With HSE06 hybrid DFT, we obtain for a Si atom (bonded to 2 O at 1.62 to 1.63 Å and 1 Si at 2.34 Å; 0.0 Å from the defect's centre; 1.4 Å into the amorphous SiO2 from the interface) at a Si dangling bond (backed by two O and one Si) (charge 0; spin moment 1 μB; 1.4 Å into the amorphous SiO2 from the interface) in a stack of SiO2 film on the Si(110) substrate (remark: one small model of the interface) a Si IAO charge (ground state) of 1.03 e.